compound	symmetry	functional	result
Ca3La2YTe6	C2/m, No. 12	r2SCAN+rVV10	dNN(Ca–Te) 3.09 Å; dNN(Y–Te) 3.12 Å; dNN(La–Te) 3.22 Å
Sc8GeTe4Se3	R-3m	r2SCAN meta-GGA	dNN(Sc–Ge) 2.66 Å; dNN(Sc–Se) 2.71 Å; dNN(Sc–Te) 2.96 Å
Ni4PdZn5	P4/mmm, No. 123	r2SCAN meta-GGA	dNN(Ni–Zn) 2.47 Å; dNN(Pd–Zn) 2.61 Å
La4N2Se3	C2/m, No. 12	r2SCAN+rVV10	dNN(La–N) 2.21 Å; dNN(La–Se) 3.01 Å
RhPt3	P4/mmm, No. 123	r2SCAN meta-GGA	dNN(Rh–Pt) 2.73 Å; closest Pt–Pt contact distance 2.76 Å
TiCoGe	P-62m, No. 189	r2SCAN meta-GGA	dNN(Co–Ge) 2.38 Å; dNN(Ti–Ge) 2.61 Å
BiNpF	C2/m, No. 12	r2SCAN meta-GGA	dNN(Np–F) 2.41 Å; dNN(Bi–F) 3.01 Å
SrYMg2Au4	R-3m	r2SCAN meta-GGA	dNN(Mg–Au) 2.79 Å; dNN(Y–Au) 2.92 Å; dNN(Sr–Au) 3.30 Å
La3MgAl2O9	P-3m1	r2SCAN meta-GGA	dNN(Al–O) 1.86 Å; dNN(Mg–O) 1.99 Å; dNN(La–O) 2.70 Å
Cs2Pu(PO4)2	P-3m1, No. 164	r2SCAN meta-GGA	dNN(P–O) 1.51 Å; dNN(Pu–O) 2.23 Å; dNN(Cs–O) 2.95 Å
CaPd2In	P63/mmc, No. 194	r2SCAN meta-GGA	dNN(Pd–In) 2.74 Å; dNN(Ca–Pd) 2.98 Å
CeO(SeO4)	C2/c, No. 15	r2SCAN meta-GGA	dNN(Se–O) 1.63 Å; dNN(Ce–O) 2.07 Å
Cs2RbOs3O12	R-3m, No. 166	r2SCAN meta-GGA	dNN(Os–O) 1.76 Å; dNN(Rb–O) 2.92 Å; dNN(Cs–O) 3.07 Å
CsAg2SnCl8	P-1, No. 2	r2SCAN+rVV10	dNN(Sn–Cl) 2.43 Å; dNN(Ag–Cl) 2.45 Å; dNN(Cs–Cl) 3.49 Å
KAgPS3	C2/m, No. 12	r2SCAN+rVV10	dNN(P–S) 1.99 Å; dNN(Ag–S) 2.37 Å; dNN(K–S) 3.29 Å
AcBrClF	R3m, No. 160	r2SCAN+rVV10	dNN(Ac–F) 2.51 Å; dNN(Ac–Cl) 3.05 Å; dNN(Br–F) 3.22 Å
Hf2Ti3Bi2	C2/m, No. 12	r2SCAN meta-GGA	dNN(Ti–Bi) 2.85 Å; dNN(Hf–Ti) 2.96 Å
YAu4In	P4/mmm, No. 123	r2SCAN meta-GGA	closest Au–Au contact distance 2.90 Å; dNN(Au–In) 2.93 Å; dNN(Y–Au) 3.01 Å
Y3Pd3Al2	P63/mcm, No. 193	r2SCAN meta-GGA	dNN(Y–Pd) 2.70 Å; closest Al–Al contact distance 2.80 Å
CuTiTeO6	C2/c	r2SCAN meta-GGA	dNN(Ti–O) 1.89 Å; dNN(Te–O) 1.90 Å; dNN(Cu–O) 1.98 Å
Sr2MnPt4Sb3	P-4m2	r2SCAN meta-GGA	dNN(Pt–Sb) 2.63 Å; dNN(Mn–Pt) 2.64 Å; dNN(Sr–Pt) 3.47 Å
BaZr(AsO4)2	P-3	r2SCAN meta-GGA	dNN(As–O) 1.65 Å; dNN(Zr–O) 2.08 Å; dNN(Ba–O) 3.01 Å
RhZn6	Cmmm, No. 65	r2SCAN meta-GGA	dNN(Rh–Zn) 2.58 Å; closest Zn–Zn contact distance 2.58 Å
MgHf3Zn4	Pmmm, No. 47	r2SCAN meta-GGA	dNN(Mg–Zn) 2.82 Å; dNN(Hf–Zn) 2.83 Å
La3Zn4Ge2	C2/m	r2SCAN meta-GGA	closest Zn–Zn contact distance 2.53 Å; dNN(Zn–Ge) 2.56 Å; dNN(La–Zn) 3.13 Å
Ba2LaSbO6	C2/m, No. 12	r2SCAN meta-GGA	dNN(Sb–O) 2.00 Å; dNN(La–O) 2.36 Å; dNN(Ba–O) 2.75 Å
CsCeHgTe3	Cmcm	r2SCAN+rVV10	dNN(Hg–Te) 2.80 Å; dNN(Ce–Te) 3.20 Å; dNN(Cs–Te) 3.81 Å
Pd13S3	Fd-3m, No. 227	r2SCAN meta-GGA	dNN(Pd–S) 2.22 Å
Sc4InSiN2	P-6m2, No. 187	r2SCAN meta-GGA	dNN(Sc–N) 2.21 Å; dNN(Sc–Si) 2.82 Å; dNN(Sc–In) 3.14 Å
CsCuSeBr6	C2, No. 5	r2SCAN+rVV10	dNN(Cu–Br) 2.38 Å; dNN(Se–Br) 2.56 Å; dNN(Cs–Br) 3.51 Å
Ti4CuO2	Cmcm, No. 63	r2SCAN meta-GGA	dNN(Ti–O) 2.05 Å; dNN(Ti–Cu) 2.49 Å
Zr6CBi	R-3, No. 148	r2SCAN meta-GGA	dNN(Zr–C) 2.27 Å; dNN(Zr–Bi) 3.16 Å